N(ads) on the Mo (100) facet, N at its most stable site, 1.3 atoms/nm² by RPBE on rescaled rev-vdW-DF2 geometries (remark: the same calculation in rev-vdW-DF2 missed its lab check on pure metals; run without spin, though it may be magnetic) => ΔE_N = E(N*) + (3/2) E(H2, gas) − E(*) − E(NH3, gas) -1.08 eV